Within r2SCAN, As$_{3}$Ca$_{2}$Rh$_{4}$Zn [No. 115] is found to have an imaginary part of the dielectric constant due to interband transitions at 0.5 eV of 46, an imaginary part of the dielectric constant due to interband transitions at 0.75 eV of 38, an imaginary part of the dielectric constant due to interband transitions at 1 eV of 32, an imaginary part of the dielectric constant due to interband transitions at 1.25 eV of 31, an imaginary part of the dielectric constant due to interband transitions at 1.5 eV of 21 and an imaginary part of the dielectric constant due to interband transitions at 2 eV of 16. Within r2SCAN, GeNi$_{8}$Sn$_{2}$ [No. 71] is found to have an imaginary part of the dielectric constant due to interband transitions at 0.5 eV of 68, an imaginary part of the dielectric constant due to interband transitions at 0.75 eV of 44, an imaginary part of the dielectric constant due to interband transitions at 1 eV of 36, an imaginary part of the dielectric constant due to interband transitions at 1.25 eV of 27, an imaginary part of the dielectric constant due to interband transitions at 1.5 eV of 22 and an imaginary part of the dielectric constant due to interband transitions at 2 eV of 14. Within r2SCAN, Mo$_{5}$W$_{6}$Zr [No. 71] is found to have an imaginary part of the dielectric constant due to interband transitions at 0.5 eV of 87, an imaginary part of the dielectric constant due to interband transitions at 0.75 eV of 38, an imaginary part of the dielectric constant due to interband transitions at 1 eV of 34, an imaginary part of the dielectric constant due to interband transitions at 1.25 eV of 33, an imaginary part of the dielectric constant due to interband transitions at 1.5 eV of 31 and an imaginary part of the dielectric constant due to interband transitions at 2 eV of 25. Within r2SCAN, Ti5MoC6 [C2/m] is found to have an imaginary part of the dielectric constant due to interband transitions at 0.5 eV of 30, an imaginary part of the dielectric constant due to interband transitions at 0.75 eV of 28, an imaginary part of the dielectric constant due to interband transitions at 1 eV of 15, an imaginary part of the dielectric constant due to interband transitions at 1.25 eV of 12, an imaginary part of the dielectric constant due to interband transitions at 1.5 eV of 11 and an imaginary part of the dielectric constant due to interband transitions at 2 eV of 15. Within r2SCAN, IrNiSc$_{2}$ [No. 225] is found to have an imaginary part of the dielectric constant due to interband transitions at 3 eV of 8.0 and an imaginary part of the dielectric constant due to interband transitions at 5 eV of 13. Within r2SCAN, LaRh$_{4}$Sc$_{5}$ [No. 123] is found to have an imaginary part of the dielectric constant due to interband transitions at 0.5 eV of 111, an imaginary part of the dielectric constant due to interband transitions at 0.75 eV of 70, an imaginary part of the dielectric constant due to interband transitions at 1 eV of 34, an imaginary part of the dielectric constant due to interband transitions at 1.25 eV of 25, an imaginary part of the dielectric constant due to interband transitions at 1.5 eV of 19 and an imaginary part of the dielectric constant due to interband transitions at 2 eV of 14. CIr$_{2}$NV$_{4}$ [No. 164] was studied in r2SCAN, where its imaginary part of the dielectric constant due to interband transitions at 0.5 eV equals 81, its imaginary part of the dielectric constant due to interband transitions at 0.75 eV equals 53, its imaginary part of the dielectric constant due to interband transitions at 1 eV equals 52, its imaginary part of the dielectric constant due to interband transitions at 1.25 eV equals 46, its imaginary part of the dielectric constant due to interband transitions at 1.5 eV equals 39 and its imaginary part of the dielectric constant due to interband transitions at 2 eV equals 43. Within r2SCAN, hexagonal NdRu₃B₂ [P6/mmm, hexagonal] is found to have an imaginary part of the dielectric constant due to interband transitions at 3 eV of 16 and an imaginary part of the dielectric constant due to interband transitions at 5 eV of 6.7. Y2Ni2Ga [Immm] was studied in r2SCAN, where its imaginary part of the dielectric constant due to interband transitions at 0.5 eV equals 56, its imaginary part of the dielectric constant due to interband transitions at 0.75 eV equals 41, its imaginary part of the dielectric constant due to interband transitions at 1 eV equals 31, its imaginary part of the dielectric constant due to interband transitions at 1.25 eV equals 28, its imaginary part of the dielectric constant due to interband transitions at 1.5 eV equals 21 and its imaginary part of the dielectric constant due to interband transitions at 2 eV equals 18. Rh$_{7}$Sn$_{6}$Y$_{4}$ [No. 229] was studied in r2SCAN, where its imaginary part of the dielectric constant due to interband transitions at 0.5 eV equals 50, its imaginary part of the dielectric constant due to interband transitions at 0.75 eV equals 30, its imaginary part of the dielectric constant due to interband transitions at 1 eV equals 18, its imaginary part of the dielectric constant due to interband transitions at 1.25 eV equals 20, its imaginary part of the dielectric constant due to interband transitions at 1.5 eV equals 30 and its imaginary part of the dielectric constant due to interband transitions at 2 eV equals 24. Au$_{2}$GaY$_{3}$ [No. 123] was studied in r2SCAN, where its imaginary part of the dielectric constant due to interband transitions at 3 eV equals 11 and its imaginary part of the dielectric constant due to interband transitions at 5 eV equals 6.1. Within r2SCAN, Cu$_{2}$Se$_{3}$Y [No. 12] is found to have an imaginary part of the dielectric constant due to interband transitions at 3 eV of 6.7 and an imaginary part of the dielectric constant due to interband transitions at 5 eV of 5.6. Within r2SCAN, AgGa [No. 166] is found to have an imaginary part of the dielectric constant due to interband transitions at 3 eV of 11 and an imaginary part of the dielectric constant due to interband transitions at 5 eV of 3.0. Cd$_{2}$LaPd [No. 63] was studied in r2SCAN, where its imaginary part of the dielectric constant due to interband transitions at 0.5 eV equals 46, its imaginary part of the dielectric constant due to interband transitions at 0.75 eV equals 32, its imaginary part of the dielectric constant due to interband transitions at 1 eV equals 27, its imaginary part of the dielectric constant due to interband transitions at 1.25 eV equals 24, its imaginary part of the dielectric constant due to interband transitions at 1.5 eV equals 22 and its imaginary part of the dielectric constant due to interband transitions at 2 eV equals 24. Within r2SCAN, C$_{2}$MoNd$_{2}$ [No. 136] is found to have an imaginary part of the dielectric constant due to interband transitions at 0.5 eV of 35, an imaginary part of the dielectric constant due to interband transitions at 0.75 eV of 39, an imaginary part of the dielectric constant due to interband transitions at 1 eV of 39, an imaginary part of the dielectric constant due to interband transitions at 1.25 eV of 25, an imaginary part of the dielectric constant due to interband transitions at 1.5 eV of 22 and an imaginary part of the dielectric constant due to interband transitions at 2 eV of 14. Within r2SCAN, Ga$_{5}$Ir$_{3}$La$_{2}$ [No. 72] is found to have an imaginary part of the dielectric constant due to interband transitions at 0.5 eV of 53, an imaginary part of the dielectric constant due to interband transitions at 0.75 eV of 36, an imaginary part of the dielectric constant due to interband transitions at 1 eV of 30, an imaginary part of the dielectric constant due to interband transitions at 1.25 eV of 24, an imaginary part of the dielectric constant due to interband transitions at 1.5 eV of 22 and an imaginary part of the dielectric constant due to interband transitions at 2 eV of 16. Within r2SCAN, AsGe$_{3}$Rh$_{4}$ [No. 6] is found to have an imaginary part of the dielectric constant due to interband transitions at 0.5 eV of 13, an imaginary part of the dielectric constant due to interband transitions at 0.75 eV of 10, an imaginary part of the dielectric constant due to interband transitions at 1 eV of 9.4, an imaginary part of the dielectric constant due to interband transitions at 1.25 eV of 12, an imaginary part of the dielectric constant due to interband transitions at 1.5 eV of 17 and an imaginary part of the dielectric constant due to interband transitions at 2 eV of 21. Ba2Pd3InGa4 [P-4m2] was studied in r2SCAN, where its imaginary part of the dielectric constant due to interband transitions at 3 eV equals 6.7 and its imaginary part of the dielectric constant due to interband transitions at 5 eV equals 4.9. IrNiRu [No. 44] was studied in r2SCAN, where its imaginary part of the dielectric constant due to interband transitions at 3 eV equals 19 and its imaginary part of the dielectric constant due to interband transitions at 5 eV equals 6.4. Within r2SCAN, Ca5AuGa4 [P4/mmm] is found to have an imaginary part of the dielectric constant due to interband transitions at 0.5 eV of 60, an imaginary part of the dielectric constant due to interband transitions at 0.75 eV of 29, an imaginary part of the dielectric constant due to interband transitions at 1 eV of 17, an imaginary part of the dielectric constant due to interband transitions at 1.25 eV of 14, an imaginary part of the dielectric constant due to interband transitions at 1.5 eV of 17 and an imaginary part of the dielectric constant due to interband transitions at 2 eV of 8.4. Within r2SCAN, Ca$_{3}$La$_{2}$Rh$_{2}$ [No. 12] is found to have an imaginary part of the dielectric constant due to interband transitions at 0.5 eV of 57, an imaginary part of the dielectric constant due to interband transitions at 0.75 eV of 39, an imaginary part of the dielectric constant due to interband transitions at 1 eV of 33, an imaginary part of the dielectric constant due to interband transitions at 1.25 eV of 24, an imaginary part of the dielectric constant due to interband transitions at 1.5 eV of 20 and an imaginary part of the dielectric constant due to interband transitions at 2 eV of 17. Within r2SCAN, AlGaNbZn [No. 119] is found to have an imaginary part of the dielectric constant due to interband transitions at 3 eV of 21 and an imaginary part of the dielectric constant due to interband transitions at 5 eV of 20. Within r2SCAN, GeIrTb [No. 62] is found to have an imaginary part of the dielectric constant due to interband transitions at 3 eV of 14 and an imaginary part of the dielectric constant due to interband transitions at 5 eV of 9.1. CuIn4SnS8 [R3m] was studied in r2SCAN, where its imaginary part of the dielectric constant due to interband transitions at 0.5 eV equals 1.1, its imaginary part of the dielectric constant due to interband transitions at 0.75 eV equals 1.0, its imaginary part of the dielectric constant due to interband transitions at 1 eV equals 0.72, its imaginary part of the dielectric constant due to interband transitions at 1.25 eV equals 2.4, its imaginary part of the dielectric constant due to interband transitions at 1.5 eV equals 1.6 and its imaginary part of the dielectric constant due to interband transitions at 2 eV equals 2.0. CoHfMgPt [No. 216] was studied in r2SCAN, where its imaginary part of the dielectric constant due to interband transitions at 0.5 eV equals 58, its imaginary part of the dielectric constant due to interband transitions at 0.75 eV equals 19, its imaginary part of the dielectric constant due to interband transitions at 1 eV equals 14, its imaginary part of the dielectric constant due to interband transitions at 1.25 eV equals 14, its imaginary part of the dielectric constant due to interband transitions at 1.5 eV equals 19 and its imaginary part of the dielectric constant due to interband transitions at 2 eV equals 18. Within r²SCAN+rVV10, CuRhTe$_{4}$ [No. 10] is found to have an imaginary part of the dielectric constant due to interband transitions at 3 eV of 14 and an imaginary part of the dielectric constant due to interband transitions at 5 eV of 6.3. Within r2SCAN, HfZrP2 [P-3m1] is found to have an imaginary part of the dielectric constant due to interband transitions at 3 eV of 9.2 and an imaginary part of the dielectric constant due to interband transitions at 5 eV of 9.6. Within r2SCAN, As$_{2}$BaTi$_{2}$ [No. 139] is found to have an imaginary part of the dielectric constant due to interband transitions at 3 eV of 7.0 and an imaginary part of the dielectric constant due to interband transitions at 5 eV of 12. Within r2SCAN, CuGa$_{4}$La$_{5}$ [No. 123] is found to have an imaginary part of the dielectric constant due to interband transitions at 3 eV of 9.5 and an imaginary part of the dielectric constant due to interband transitions at 5 eV of 7.0. Within r²SCAN+rVV10, Bi$_{4}$In$_{15}$Sn [No. 123] is found to have an imaginary part of the dielectric constant due to interband transitions at 3 eV of 9.4 and an imaginary part of the dielectric constant due to interband transitions at 5 eV of 1.7. Ga$_{3}$Rh$_{7}$ [No. 12] was studied in r2SCAN, where its imaginary part of the dielectric constant due to interband transitions at 0.5 eV equals 110, its imaginary part of the dielectric constant due to interband transitions at 0.75 eV equals 79, its imaginary part of the dielectric constant due to interband transitions at 1 eV equals 62, its imaginary part of the dielectric constant due to interband transitions at 1.25 eV equals 46, its imaginary part of the dielectric constant due to interband transitions at 1.5 eV equals 39 and its imaginary part of the dielectric constant due to interband transitions at 2 eV equals 30. Within r2SCAN, Ba3Ag4Al7 [C2/m] is found to have an imaginary part of the dielectric constant due to interband transitions at 3 eV of 11 and an imaginary part of the dielectric constant due to interband transitions at 5 eV of 3.7.